formula & case & functional & remark & result \\
\hline
amorphous In-Ga oxide (In:Ga = 2:1) & Ga atom (bonded to 4 O; 3.22 Å from the defect) at an O vacancy with one H 4.4 Å away (charge +1; as H on metal; the missing O was bonded to 1 In and 2 Ga; the metals nearest to the vacant site are Ga at 2.1 Å, Ga at 2.5 Å, In at 2.7 Å, In at 3.1 Å and Ga at 3.2 Å) & HSE06 on r²SCAN geometries & such values missed their lab check; a learned potential made the glass; the sign means little, as η is near 1 & ⁷¹Ga quadrupole coupling C_Q (eQV_zz/h) 15.5 MHz \\
amorphous-phase Ga2O3 & Ga atom (bonded to 4 O; 3.44 Å from the defect) at interstitial H (charge -1; as H on metal; nearest metals Ga at 1.6 Å, Ga at 1.8 Å, Ga at 3.3 Å, Ga at 3.3 Å and Ga at 3.4 Å) & HSE06 on r²SCAN geometries & such values missed their lab check; a learned potential made the glass; usually not the lowest form at this charge & ⁷¹Ga quadrupole coupling C_Q (eQV_zz/h) -14.1 MHz \\
amorphous gallium zinc oxide with an atomic Ga:Zn ratio of 1:1 & Ga atom (bonded to 4 O; 2.93 Å from the defect) at interstitial H (charge -1; as a hydroxyl; nearest metals Zn at 2.4 Å, Ga at 2.5 Å, Ga at 2.6 Å, Zn at 2.6 Å and Ga at 2.9 Å) & r2SCAN & such values missed their lab check; a learned potential made the glass; metals trap two of the electrons & ⁷¹Ga quadrupole coupling C_Q (eQV_zz/h) -19.5 MHz; η (EFG) 0.75 \\
amorphous indium gallium oxide with an atomic In:Ga ratio of 3:1 & Ga atom (bonded to 5 O; 2.49 Å from the defect) at an O vacancy holding one H (charge -1; as H on metal; the missing O was bonded to 3 In and 1 Ga; nearest metals In at 2.1 Å, In at 2.2 Å, Ga at 2.5 Å, In at 2.7 Å and In at 3.6 Å) & r2SCAN & such values missed their lab check; a learned potential made the glass; it may ionize in a larger cell; metals trap two of the electrons, and in HSE06 such forms are almost never as stable as charge +1 & ⁷¹Ga quadrupole coupling C_Q (eQV_zz/h) 36.9 MHz; η (EFG) 0.02 \\
a-InGaZnO (In:Ga:Zn = 1:3:2) & Ga atom (bonded to 4 O; 3.96 Å from the defect) at interstitial H (charge +1; as a hydroxyl; nearest metals Zn at 2.2 Å, Zn at 2.4 Å, In at 2.6 Å, Zn at 2.6 Å and Ga at 2.9 Å) & HSE06 on r²SCAN geometries & such values missed their lab check; a learned potential made the glass & ⁷¹Ga quadrupole coupling C_Q (eQV_zz/h) -16.2 MHz \\
a-InGaZnO (In:Ga:Zn = 1:4:1) & Ga atom (bonded to 5 O at 1.84 to 2.22 Å), defect-free, quenched sample 4 & HSE06 on r²SCAN geometries & such values missed their lab check; a learned potential made the glass & ⁷¹Ga quadrupole coupling C_Q (eQV_zz/h) -6.7 MHz \\
amorphous indium gallium oxide with an atomic In:Ga ratio of 1:5 & Ga atom (bonded to 4 O; 2.24 Å from the defect) at an O vacancy (charge +2; the missing O was bonded to 3 Ga; nearest metals Ga at 1.4 Å, Ga at 2.2 Å, Ga at 2.4 Å, Ga at 3.4 Å and Ga at 3.5 Å) & r2SCAN & such values missed their lab check; a learned potential made the glass; the structure isn't a minimum in HSE06; includes a lasting rearrangement of the glass & ⁷¹Ga quadrupole coupling C_Q (eQV_zz/h) 21.6 MHz; η (EFG) 0.21 \\
a-InGaZnO (In:Ga:Zn = 5:1:3) & Ga atom (bonded to 4 O; 3.20 Å from the defect) at interstitial H (charge +1; as a hydroxyl; nearest metals Ga at 2.3 Å, In at 2.5 Å, Ga at 2.8 Å, In at 2.9 Å and Zn at 3.0 Å) & HSE06 on r²SCAN geometries & such values missed their lab check; a learned potential made the glass; includes a lasting rearrangement of the glass & ⁷¹Ga quadrupole coupling C_Q (eQV_zz/h) 21.7 MHz \\
amorphous In-Ga-Zn oxide (In:Ga:Zn = 2:1:2) & Ga atom (bonded to 5 O; 3.85 Å from the defect) at an O vacancy (charge +2; the missing O was bonded to 2 In and 1 Zn; nearest metals In at 2.3 Å, Zn at 2.6 Å, Zn at 2.8 Å, In at 2.9 Å and Zn at 3.2 Å) & HSE06 on r²SCAN geometries & such values missed their lab check; a learned potential made the glass & ⁷¹Ga quadrupole coupling C_Q (eQV_zz/h) -19.1 MHz \\
amorphous Ga-Zn oxide (Ga:Zn = 2:1) & Ga atom (bonded to 4 O; to 5 O without the defect; 1.96 Å from the defect) at an O vacancy (charge 0; the missing O was bonded to 3 Ga; nearest metals Ga at 1.4 Å, Ga at 1.6 Å, Ga at 2.0 Å, Zn at 3.4 Å and Ga at 3.5 Å) & r2SCAN & such values missed their lab check; a learned potential made the glass & ⁷¹Ga quadrupole coupling C_Q (eQV_zz/h) 37.3 MHz; η (EFG) 0.69 \\
amorphous indium gallium oxide with an atomic In:Ga ratio of 1:2 & Ga atom (bonded to 5 O; 3.34 Å from the defect) at interstitial H (charge -1; as a hydroxyl; nearest metals Ga at 2.4 Å, Ga at 2.5 Å, Ga at 2.7 Å, Ga at 2.8 Å and In at 3.2 Å) & r2SCAN & such values missed their lab check; a learned potential made the glass; it may ionize in a larger cell; metals trap two of the electrons, and in HSE06 such forms are almost never as stable as charge +1 & ⁷¹Ga quadrupole coupling C_Q (eQV_zz/h) -12.2 MHz; η (EFG) 0.51 \\
a-InGaZnO (In:Ga:Zn = 4:1:1) & Ga atom (bonded to 4 O; 3.65 Å from the defect) at interstitial H (charge -1; as H on metal; nearest metals Zn at 1.8 Å, In at 1.8 Å, Zn at 3.2 Å, Ga at 3.4 Å and Ga at 3.7 Å) & r2SCAN & such values missed their lab check; a learned potential made the glass; usually not the lowest form at this charge; includes a lasting rearrangement of the glass & ⁷¹Ga quadrupole coupling C_Q (eQV_zz/h) 16.1 MHz; η (EFG) 0.87 \\
a-InGaZnO (In:Ga:Zn = 1:3:6) & Ga atom (with a share of the trapped electrons; neighbours O at 1.86, 1.87 and 1.88 Å; nearest metal Zn at 2.58 Å; 1.71 Å from the defect) at an O vacancy with one H 2.9 Å away (charge -1; as H on metal; the missing O was bonded to 1 Ga and 3 Zn; the metals nearest to the vacant site are Zn at 1.7 Å, Ga at 1.7 Å, Zn at 1.7 Å, Zn at 2.6 Å and Zn at 2.9 Å) & r2SCAN & such values missed their lab check; a learned potential made the glass; metals trap two of the electrons, and in HSE06 such forms are almost never as stable as charge +1 & ⁷¹Ga quadrupole coupling C_Q (eQV_zz/h) -7.5 MHz; η (EFG) 0.54 \\
amorphous gallium zinc oxide with an atomic Ga:Zn ratio of 1:5 & Ga atom (neighbours O at 1.81, 1.82 and 1.85 Å; H at 1.64 Å; nearest metal Zn at 2.90 Å; 1.64 Å from the defect) at an O vacancy holding two H (charge 0; as two H on metals; the missing O was bonded to 1 Ga and 3 Zn; nearest metals Ga at 1.6 Å, Zn at 2.1 Å, Zn at 2.2 Å, Zn at 3.0 Å and Zn at 3.5 Å) & HSE06 on r²SCAN geometries & such values missed their lab check; a learned potential made the glass; includes a lasting rearrangement of the glass & ⁷¹Ga quadrupole coupling C_Q (eQV_zz/h) -9.6 MHz; η (EFG) 0.79 \\
a-InGaZnO4 cooled at a rate of 3 × 10¹² K/s & Ga atom (bonded to 4 O; 2.98 Å from the defect) at an O vacancy with one H 2.1 Å away (charge -1; as H on metal; the missing O was bonded to 2 In, 1 Ga and 1 Zn; the metals nearest to the vacant site are In at 1.3 Å, In at 2.1 Å, Ga at 2.3 Å, Zn at 2.7 Å and Ga at 3.4 Å) & HSE06 on r²SCAN geometries & such values missed their lab check; a learned potential made the glass; metals trap two of the electrons, and in HSE06 such forms are almost never as stable as charge +1 & ⁷¹Ga quadrupole coupling C_Q (eQV_zz/h) -23.0 MHz \\
a-InGaZnO (In:Ga:Zn = 1:1:2) & Ga atom (bonded to 4 O at 1.82 to 1.90 Å), defect-free, quenched sample 8 & HSE06 on r²SCAN geometries & such values missed their lab check; a learned potential made the glass & ⁷¹Ga quadrupole coupling C_Q (eQV_zz/h) 10.9 MHz \\
amorphous gallium zinc oxide with an atomic Ga:Zn ratio of 5:1 & Ga atom (bonded to 4 O; to 5 O without the defect; 3.73 Å from the defect) at an O vacancy with one H 3.9 Å away (charge +1; as H on metal; the missing O was bonded to 3 Ga; the metals nearest to the vacant site are Ga at 1.8 Å, Ga at 2.1 Å, Ga at 2.4 Å, Ga at 2.9 Å and Ga at 3.2 Å) & r2SCAN & such values missed their lab check; a learned potential made the glass & ⁷¹Ga quadrupole coupling C_Q (eQV_zz/h) 15.7 MHz; η (EFG) 0.20 \\
amorphous In-Ga-Zn oxide (In:Ga:Zn = 3:2:1) & Ga atom (neighbours O at 1.98, 2.01, 2.03, 2.07 and 2.32 Å; H at 1.59 Å; nearest metal In at 3.20 Å; 1.59 Å from the defect) at interstitial H (charge -1; as H on metal; nearest metals Ga at 1.6 Å, Ga at 2.9 Å, In at 3.0 Å, Zn at 3.5 Å and Ga at 3.5 Å) & r2SCAN & such values missed their lab check; a learned potential made the glass; usually not the lowest form at this charge; the sign means little, as η is near 1 & ⁷¹Ga quadrupole coupling C_Q (eQV_zz/h) -29.5 MHz; η (EFG) 0.96 \\
a-InGaZnO (In:Ga:Zn = 2:3:1) & Ga atom (bonded to 5 O; 3.55 Å from the defect) at an O vacancy (charge 0; the missing O was bonded to 2 In, 1 Ga and 1 Zn; nearest metals In at 1.9 Å, Ga at 2.2 Å, Zn at 2.4 Å, In at 2.8 Å and Ga at 3.5 Å) & LAK on r²SCAN geometries & such values missed their lab check; a learned potential made the glass & ⁷¹Ga quadrupole coupling C_Q (eQV_zz/h) -23.9 MHz \\
amorphous In-Ga oxide (In:Ga = 1:1) & Ga atom (bonded to 5 O; to 4 O without the defect; 3.51 Å from the defect) at an O vacancy (charge 0; the missing O was bonded to 1 In and 2 Ga; nearest metals In at 1.3 Å, Ga at 1.6 Å, In at 3.5 Å, Ga at 3.5 Å and Ga at 3.5 Å) & HSE06 on r²SCAN geometries & such values missed their lab check; a learned potential made the glass; includes a lasting rearrangement of the glass & ⁷¹Ga quadrupole coupling C_Q (eQV_zz/h) -20.9 MHz \\
a-InGaZnO (In:Ga:Zn = 1:2:1) & Ga atom (with a share of the trapped electrons; neighbours O at 1.83, 1.83 and 1.96 Å; nearest metal In at 2.63 Å; 1.67 Å from the defect) at an O vacancy with one H 3.9 Å away (charge -1; as H on metal; the missing O was bonded to 1 In and 2 Ga; the metals nearest to the vacant site are In at 1.4 Å, Ga at 1.7 Å, Zn at 2.2 Å, Ga at 2.8 Å and Zn at 3.6 Å) & r2SCAN & such values missed their lab check; a learned potential made the glass; metals trap two of the electrons, and in HSE06 such forms are almost never as stable as charge +1 & ⁷¹Ga quadrupole coupling C_Q (eQV_zz/h) 20.7 MHz; η (EFG) 0.54 \\